Computed values

the gas-phase dissociative ionization e⁻ + RuOBr4 → RuBr4 + O⁺ + 2 e⁻; PBE0-D3(BJ)//ωB97X-D3(BJ) (remark: not checked against measurements); thermodynamic threshold (T = 0 K): 16.98 eV
gas-phase ion-pair formation e⁻ + AlMe(OiPr) → AlMe⁺ + OiPr⁻ + e⁻; r2SCAN-D4//ωB97X-D3(BJ) (remark: not checked against measurements); thermodynamic threshold (T = 0 K): 9.44 eV
the gas-phase dissociative ionization e⁻ + SiH2(OSiH3) → SiH2 + SiH3O⁺ (rearranged) + 2 e⁻; B2GP-PLYP-D3(BJ)//ωB97X-D3(BJ) (remark: not checked against measurements); thermodynamic threshold (T = 0 K): 10.72 eV
dissociative electron attachment to gas-phase Sc(SiH₃)₃ forming SiH₃⁻ and Sc(SiH₃)₂; B2GP-PLYP-D3(BJ)//ωB97X-D3(BJ) (remark: not checked against measurements); thermodynamic threshold (T = 0 K): 1.06 eV
dissociative electron capture by gaseous Nb(O)H₂ to give NbH₂ + O⁻; CCSD(T)//ωB97X-D3(BJ) (remark: not checked against measurements; some of this molecule's thresholds have a large triples correction); thermodynamic threshold (T = 0 K): 6.56 eV
the gas-phase dissociative ionization e⁻ + GeH3(NH2) → GeH3⁺ + NH2 + 2 e⁻; B2GP-PLYP-D3(BJ)//ωB97X-D3(BJ) (remark: not checked against measurements); thermodynamic threshold (T = 0 K): 11.44 eV
dissociative electron attachment to gas-phase Hf(SH)₃ forming SH⁻ and Hf(SH)₂; ωB97M-V//ωB97X-D3(BJ) (remark: not checked against measurements); thermodynamic threshold (T = 0 K): 1.53 eV
gas-phase ion-pair formation e⁻ + HfCl3(NHtBu) → HfCl3⁻ + NHtBu⁺ (rearranged) + e⁻; r2SCAN-D4//ωB97X-D3(BJ) (remark: not checked against measurements); thermodynamic threshold (T = 0 K): 8.29 eV
gas-phase dissociative ionization e⁻ + B(tBu)Cl2 → B(tBu)Cl⁺ + Cl + 2 e⁻; PBE0-D3(BJ)//ωB97X-D3(BJ) (remark: not checked against measurements); thermodynamic threshold (T = 0 K): 11.58 eV
gas-phase ion-pair formation e⁻ + GeCl3(OiPr) → GeCl2(OiPr)⁺ + Cl⁻ + e⁻; r2SCAN-D4//ωB97X-D3(BJ) (remark: not checked against measurements); thermodynamic threshold (T = 0 K): 8.11 eV
gas-phase reaction e + InOBr → InO + Br⁺ + 2e; CCSD(T)//ωB97X-D3(BJ) (remark: not checked against measurements); thermodynamic threshold (T = 0 K): 14.49 eV
gas-phase reaction e + IrH(PF₃)₄ → Ir(PF₃)₄ + H⁺ + 2e; PBE0-D3(BJ)//ωB97X-D3(BJ) (remark: not checked against measurements); thermodynamic threshold (T = 0 K): 17.11 eV
the gas-phase dissociative ionization e⁻ + CH2FCl → CHFCl + H⁺ + 2 e⁻; PBE0-D3(BJ)//ωB97X-D3(BJ); thermodynamic threshold (T = 0 K): 17.64 eV
reaction OsH₃(g) + e⁻ → OsH₂⁻(g) + H(g); CCSD(T)//ωB97X-D3(BJ) (remark: not checked against measurements); thermodynamic threshold (T = 0 K): 1.56 eV
dissociative electron capture by gaseous Ta(OH)₄ to form the Ta(OH)₃⁻ anion and neutral OH; PBE0-D3(BJ)//ωB97X-D3(BJ) (remark: not checked against measurements); thermodynamic threshold (T = 0 K): 4.43 eV
gas-phase dissociative ionization e⁻ + SiH(NsBu2) → SiH + NsBu2⁺ (rearranged) + 2 e⁻; ωB97M-V//ωB97X-D3(BJ) (remark: not checked against measurements); thermodynamic threshold (T = 0 K): 8.51 eV
the gas-phase ion-pair formation e⁻ + GeMeEt → GeMe⁺ + C2H5⁻ + e⁻; PBE0-D3(BJ)//ωB97X-D3(BJ) (remark: not checked against measurements); thermodynamic threshold (T = 0 K): 9.88 eV
neutral loss of SiH₃ on electron ionization of gas-phase As(SiH₃)₃ (giving rearranged As(SiH₃)₂⁺ + 2e⁻); ωB97M-V//ωB97X-D3(BJ) (remark: not checked against measurements); thermodynamic threshold (T = 0 K): 10.78 eV
gas-phase formation of a rearranged NiPr₂⁺ ion via e⁻ + GaH₂(NiPr₂) → GaH₂ + NiPr₂⁺ + 2e⁻; r2SCAN-D4//ωB97X-D3(BJ) (remark: not checked against measurements); thermodynamic threshold (T = 0 K): 8.41 eV
dissociative electron capture by gaseous Fe(CO)₄(OH₂) to form the Fe(CO)₄⁻ anion and neutral H₂O; B2GP-PLYP-D3(BJ)//ωB97X-D3(BJ) (remark: not checked against measurements; the double hybrid and the other functionals disagree; spin-contaminated); thermodynamic threshold (T = 0 K): -0.54 eV
gas-phase reaction e + LuF₂ → LuF + F⁺ + 2e; r2SCAN-D4//ωB97X-D3(BJ) (remark: not checked against measurements); thermodynamic threshold (T = 0 K): 23.71 eV
GeF(NH₂)₂⁺ + F + 2e⁻ channel in electron ionization of gaseous GeF₂(NH₂)₂; CCSD(T)//ωB97X-D3(BJ) (remark: not checked against measurements); thermodynamic threshold (T = 0 K): 12.74 eV
gas-phase reaction e + AsF → As⁺ + F + 2e; CCSD(T)//ωB97X-D3(BJ) (remark: not checked against measurements; an atom's spin-orbit lowering may be too small); thermodynamic threshold (T = 0 K): 13.90 eV
the gas-phase dissociative ionization e⁻ + FeS2 → FeS⁺ + S + 2 e⁻; PBE0-D3(BJ)//ωB97X-D3(BJ) (remark: not checked against measurements; a ground state's spin is unsure); thermodynamic threshold (T = 0 K): 10.96 eV